Sc on Hf's site next to Y on Hf's site in HfZrO4 (Pc) (polar orthorhombic phase, Hf and Zr in alternate (001) planes, charge 0, atom: Sc with 7 O at 2.09 to 2.44 Å, part of the defect) was studied in PBEsol ΔSCF on r2SCAN geometries (remark: such values missed their lab check, which had only other elements), where its Sc 2p core-level shift with respect to Sc_Hf in the -1 charge state equals 0.09 eV.